crystal & case & method & remark & ⁶⁷Zn NMR quadrupolar coupling parameter C_Q [MHz] & η$_Q$ \\
\hline
a-InGaZnO$_4$ (cooling rate 3 K/ps) & Zn atom (bonded to 4 O at 1.92 to 1.98 Å), defect-free, quenched sample 1 & r²SCAN & such values missed their lab check; a learned potential made the glass & -15.7 & 0.72 \\